Simulation summary

| formula | system | theory | remark | result |
|---|---|---|---|---|
| thermal ALD of Co on Co(0001) from Co(tmeda)Cl<sub>2</sub>, then SiH(CH<sub>3</sub>)<sub>3</sub> | doses: 10 Pa for 2 s then 100 Pa for 10 s, with 5 s purges, tmeda: tetramethylethylenediamine | a mean-field microkinetic model on rev-vdW-DF2 (worse than guessing on published processes) | this model missed its lab check; the model has no sink for the precursor's carbon, so any that stays limits growth; saturation is unsure, as dense layers rebuild the surface; no growth of Co, with solid C favoured; that may be false, as this functional puts deposition too far uphill | net growth per cycle (GPC) of Co at 100 °C 0.00 atoms/nm²; net growth per cycle (GPC) of Co at 200 °C 0.00 atoms/nm²; net growth per cycle (GPC) of Co at 300 °C 0.00 atoms/nm²; net growth per cycle (GPC) of Co at 400 °C 0.00 atoms/nm² |
| thermal ALD of CoSi2 on Co/Si-terminated CoSi2(110) from Co(iPr-dad)2, then SiCl4, then H2 | doses: 10 Pa for 2 s then 100 Pa for 10 s then 100 Pa for 10 s, with 5 s purges, iPr-dad: 1,4-diisopropyl-1,4-diazabutadiene | a mean-field microkinetic model on r2SCAN+rVV10//rev-vdW-DF2 (worse than guessing on published processes) | this model missed its lab check; the model has no sink for the precursor's carbon, so any that stays limits growth; some by-products' volatility is assumed; no growth of CoSi2, with solid SiC favoured; that may be false, as this functional puts deposition too far uphill; not yet steady | net growth per cycle (GPC) of Co at 400 °C 0.041 atoms/nm²; net growth per cycle (GPC) of Si at 400 °C 0.079 atoms/nm² |